| Compound | Symmetry | Case | Functional | Remark | Loss of lattice thermal conductivity (LTC) at 300 K [%] | Defect contribution to the thermal resistivity at 300 K [m K/kW] |
|---|---|---|---|---|---|---|
| zinc-blende InP | F-43m | As on In's site, charge +1, 1 unpaired electron, no free-carrier scattering, 1e20 defects/cm³ | HSE06 (partly with r²SCAN force constants) + T-matrix and Boltzmann transport | the same calculation in r2SCAN missed its lab check on dopants that give free carriers; the defect's scattering is probably a little low; leaves out scattering by the defect's spin or reorientation; from a small supercell, whose images affect the defect strongly | 72 | 35 |
| zinc-blende ZnSe | F-43m | N on Se's site, charge -1, no free-carrier scattering, 1e20 defects/cm³ | PBEsol (partly with r²SCAN force constants) + T-matrix and Boltzmann transport | the same calculation in r2SCAN missed its lab check on dopants that give free carriers; the defect's scattering is probably a little low | 18 | 12 |
| monoclinic zirconium oxide | P21/c, no. 14 | F on the O site, three-coordinate oxygen site, charge state +1, defect density 1 × 10^20 cm^-3, without electron-phonon scattering, orientationally averaged | HSE06 (partly with r²SCAN force constants) + T-matrix and Boltzmann transport | the same calculation in r2SCAN missed its lab check on dopants that give free carriers; the defect's scattering is probably a little low; the host's anharmonic force constants fit less well than usual | 3.4 | 3.3 |
| zinc-blende boron monophosphide | F-43m, no. 216 | interstitial Ti, charge state +1, 3 unpaired electrons, free-carrier scattering neglected, defect concentration 1 × 10²⁰ cm⁻³ | r²SCAN + T-matrix and Boltzmann transport | this method missed its lab check on dopants that give free carriers; leaves out scattering by the defect's spin or reorientation | 61 | 3.4 |
| B4 zinc(II) oxide | - | Co on the Zn site, charge q = 0, 2S = 3, n_def = 1×10²⁰ cm⁻³, direction-averaged | HSE06 (partly with r²SCAN force constants) + T-matrix and Boltzmann transport | the same calculation in r2SCAN missed its lab check; leaves out scattering by the defect's spin or reorientation; the change in the bonds probably reaches beyond the atoms calculated | 0.59 | 0.11 |
| beta-gallia | C2/m, no. 12 | interstitial N, charge q = 0, spin moment 1 μ_B, n_def = 1×10²⁰ cm⁻³, orientationally averaged | r²SCAN + T-matrix and Boltzmann transport | this method missed its lab check; leaves out scattering by the defect's spin or reorientation; probably a little high, from the phonon mesh | 11 | 6.9 |
| diamond-cubic germanium | Fd-3m, no. 227 | substitutional Te dopant, q = +1, 1 unpaired spin, defect density 1e20 cm⁻³, without phonon-carrier scattering | r²SCAN + T-matrix and Boltzmann transport | this method missed its lab check on dopants that give free carriers; leaves out scattering by the defect's spin or reorientation; sensitive to a small gap between the defect's levels | 37 | 9.9 |
| wurtzite AlN | P63mc | interstitial Au, charge +1, no free-carrier scattering, 1e20 defects/cm³, averaged over directions | r²SCAN + T-matrix and Boltzmann transport | this method missed its lab check on dopants that give free carriers; the defect's scattering is probably a little low; rough, as an atom is too loosely held to be harmonic | 75 | 8.8 |
| zinc-blende AlP | F-43m | interstitial B, charge +1, no free-carrier scattering, 1e20 defects/cm³ | HSE06 (partly with r²SCAN force constants) + T-matrix and Boltzmann transport | the same calculation in r2SCAN missed its lab check on dopants that give free carriers; the defect's scattering is probably a little low; from a small supercell, whose images affect the defect strongly | 55 | 12 |
| zinc-blende GeSi | F-43m, no. 216 | interstitial Cr, ordered model, q = +1, spin moment 5 μ_B, without phonon-carrier scattering, n_def = 1×10²⁰ cm⁻³ | r²SCAN + T-matrix and Boltzmann transport | this method missed its lab check on dopants that give free carriers; leaves out scattering by the defect's spin or reorientation; the real, disordered material conducts heat much less well | 53 | 8.7 |